When CI₂Se₄ [Pna2₁] is calculated with HSE06+D3, the ρ is 4.326 g/cm³, the ⟨dNN⟩ is 2.178 Å, the a-axis length is 22.33 Å, the b is 4.545 Å, the c-axis length is 8.800 Å and the mean first-shell distance at the I site is 2.756 Å. We ran DFT-HSE06 on GaB₂As₃ [Imm2] and found that its ρ is 5.384 g/cm³, its ⟨dNN⟩ is 2.132 Å, its a-axis length is 3.550 Å, its b is 10.72 Å, its c-axis length is 5.122 Å and its mean first-shell distance at the As site is 2.106 Å. When WSnS₄ [Cm] is calculated with r2SCAN+rVV10, the ρ is 5.699 g/cm³, the ⟨dNN⟩ is 2.444 Å, the a-axis length is 12.16 Å, the b is 3.361 Å, the c-axis length is 6.240 Å and the angle between the a and c axes of the conventional cell is 100.1 degrees. We ran DFT-PBEsol on Sc₃MoHf₃N₈ [R3̄m] and found that its ρ is 8.376 g/cm³, its ⟨dNN⟩ is 2.159 Å, its a-axis length is 6.257 Å, its c-axis length is 15.41 Å and its ⟨d⟩ from the Mo site to its 6 NNs is 2.101 Å.